Simulation summary

Formula; Space group; System; Functional; Remark; Heat of formation [eV/atom]
rhombohedral Ga1 In1 O3; R3̄, #148; -; DFT-PBEsol; -; -1.76
hexagonal Al1 O6 Sc1 Y2; P6̄m2, #187; -; DFT (r2SCAN); -; -3.69
tetragonal ordered Ba₀.₅Sr₀.₅HfO₃; P4/mmm, #123; -; revPBE; doubtful: it includes the strain energy of another functional's geometry; -3.30
trigonal Fe2 Pd1; P3̄m1, #164; -; DFT-PBE; -; 0.09
cubic Co1 Rh1; Pm3̄m, #221; -; DFT-PBE; -; 0.16
tetragonal ordered GeZr₀.₅Ti₀.₅O₄; P4̄2m, #111; -; RPBE; doubtful: it includes the strain energy of another functional's geometry; -2.03
RuGe; P63/mmc; started as wurtzite; DFT-PBE; doubtful: it includes the strain energy of another functional's geometry; 0.27
cubic Ag1 Au2 Ni1; F4̄3m, #216; -; DFT (r2SCAN); -; 0.15
orthorhombic S4 Sn1 Zr1; Cmmm, #65; -; AM05; -; -0.78
monoclinic Cd1 Mg2 O4 Sn1; Pm, #6; -; rev-vdW-DF2; -; -1.94
orthorhombic As1 Co1 Ta1; Pnma, #62; -; DFT-PBE; -; -0.41
trigonal Cr1 Sb2 Ti1; P3̄m1, #164; -; AM05; doubtful: it includes the strain energy of another functional's geometry; -0.16
monoclinic ordered GeS₀.₂₅Se₀.₇₅; Pm, #6; -; DFT-PBE; doubtful: it includes the strain energy of another functional's geometry; -0.24
Cr2MnPt3Ni2; Cmmm; -; PET-OMat-S (machine-learned potential); not the ground state; -0.19
rhombohedral As1 Cl1 Ni3 Y2; R3m, #160; -; DFT-PBEsol; -; -0.63
MnFe2CoPt8; Pmm2; -; DFT-PBE; -; -0.24
Sc4Te3; R-3m; -; DFT-PBE; -; -0.91
orthorhombic ordered In₀.₅Ga₀.₅Te₀.₅Se₀.₅; Ima2, #46; -; DFT (r2SCAN); -; -0.46
WMoCo6; P4/mmm; -; DFT-PBE; -; -0.03
triclinic Ag1 F6 Pb1; P1̄, #2; -; SevenNet-l3i5 (machine-learned potential); -; -1.66
rhombohedral Ag1 Ni1; R3̄m, #166; -; DFT (LDA); -; 0.27
BaSrF4; Imma; -; SevenNet-0+D3(BJ) (machine-learned potential); -; -3.95
SrMgBr4; P4/mmm; -; RPBE; -; -1.59
monoclinic O2 Sn1 Zn1; C2/m, #12; -; rev-vdW-DF2; -; -1.28